{"compound": "LaBeGe2", "space_group": "Cmcm", "method": "r2SCAN", "L* (CIELAB colour)": 78, "CIELAB red-green coordinate a*": 0.00, "CIE b*": 0.00, "C*": 0.00}
{"compound": "CaPd5", "space_group": "P6/mmm", "method": "r2SCAN", "plasma frequency [eV]": 4.92, "Fermi-surface rms average of vF [×10⁵ m/s]": 4.37, "resistivity–mean free path product (ρλ) [×10⁻¹⁶ Ω m²]": 9.69, "minimum plasma frequency [eV]": 4.50, "plasma frequency along the direction where it is highest [eV]": 5.68, "figure of merit ρλ along the optimal transport axis [×10⁻¹⁶ Ω m²]": 6.81}